At the r²SCAN level, LuGaB2O6 (space group R-3) shows a formation energy from the elements of -2.84 eV/atom.
At the HSE06 level, Ca3Ga2O6 (space group I4/mmm) shows a formation energy from the elements of -2.50 eV/atom.
According to MACE-MPA-0 (machine-learned potential), BaIr2As2 (space group I4/mmm) has a formation energy from the elements of -0.62 eV/atom.
According to PBEsol, Cr3FeCo4 (space group Fmm2) has a formation energy from the elements of -0.02 eV/atom.
According to PET-OMAD-S (machine-learned potential), NbSn2S6 (space group P-31m) (remark: doubtful: it includes the strain energy of another functional's geometry) has a formation energy from the elements of -0.61 eV/atom.
According to AM05, LaZnAsN (space group R3m) (remark: doubtful: it includes the strain energy of another functional's geometry) has a formation energy from the elements of -0.75 eV/atom.
According to PET-MAD-S 1.6 (machine-learned potential), Ba3CaSe4 (space group Cmmm) has a formation energy from the elements of -2.35 eV/atom.
At the MACE-MPA-0 (machine-learned potential) level, BaSrGa4Te8 (space group C222) shows a formation energy from the elements of -0.81 eV/atom.